DFT results

r²SCAN+D3(BJ) run on Mg2Zn2Se3Te in Cm, (010) surface, 6.3 Å film finished: ionization energy = 5.92 eV
HISS run on CaInO2Cl in C2/m, (100) surface, 10.8 Å film finished: ionization energy = 7.80 eV
LAK run on Cs3Cl2Br in P-3m1, (11-20) surface, 9.9 Å film finished: ionization energy = 5.58 eV
DFT (PBEsol) run on ordered Mg0.5Zn0.5O in I41/amd, (001) surface plane, film 6.4 angstroms in thickness finished: ionization energy = 4.52 eV
HSE06 hybrid DFT run on ordered Ga0.75Al0.25P0.25As0.75 in P3m1, (11-20) surface plane, film 5.9 angstroms in thickness finished: ionization energy = 5.88 eV
r²SCAN+SOC run on TaMoSe4 in Cm, sheet, 2 layers finished: ionization energy = 5.37 eV
HSE06 hybrid DFT run on Ba4P2O in Cmce, (110) surface plane, film 6.5 angstroms in thickness finished: ionization energy = 2.76 eV
r²SCAN+rVV10 run on AgKC2 in P4/mmm, (110) surface plane, film 6.0 angstroms in thickness finished: ionization energy = 5.25 eV
r²SCAN+D3(BJ)-ATM run on Zn2SrCs2S4 in C2/m, (010) surface plane, film 6.1 angstroms in thickness finished: ionization energy = 3.58 eV
r²SCAN+D4 run on InAlBP3 in P3m1, (11-20) surface, 9.3 Å film finished: ionization energy = 5.21 eV
HSE06 hybrid DFT run on K2HOCl in P21/m, (010) surface plane, film 8.3 angstroms in thickness finished: ionization energy = 5.90 eV
mBEEF run on VGeO4 in I41md, (110) surface plane, film 4.4 angstroms in thickness finished: ionization energy = 6.08 eV
r2SCAN meta-GGA run on CmCl3 in P63/m, (0001) surface plane, film 6.2 angstroms in thickness finished: ionization energy = 7.09 eV
HISS run on HfSeTe in F-43m, (100) surface plane, film 9.7 angstroms in thickness finished: ionization energy = 5.50 eV
HSE12s run on RbLiTeCl6 in P312, (11-20) surface, 6.6 Å film finished: ionization energy = 7.55 eV
DFT (PBEsol) run on PbK2SeTe in P21/m, (010) surface plane, film 13.5 angstroms in thickness finished: ionization energy = 4.05 eV